Calculated properties

Cl-covered Si0.5Ge0.5(100) surface (2×1, 1 Cl on each dimer atom), etch step (*Ge)(*Si)GeCl2 + HCl(g) → (*Ge)GeCl3 + *SiH (HCl breaking the Ge-Si back bond; once the site has reacted with 1 HCl), reacting Ge with initial Ge–Cl 2.17, 2.18 Å, Ge–Si 2.41 Å and Ge–Ge 2.45 Å, 2.41 Å bond cleaved, 1.22 nm² supercell
functional: r2SCAN+rVV10
remark: this method missed its lab check on barriers; a lower path may exist; includes the strain of a crowded layer; one random arrangement of the alloy
activation barrier (from the adsorbed state): 1.75 eV
transition-state energy (relative to the separated reactants): 1.54 eV
reverse barrier: 1.97 eV
overall barrier (largest rise from any state to a later one): 1.75 eV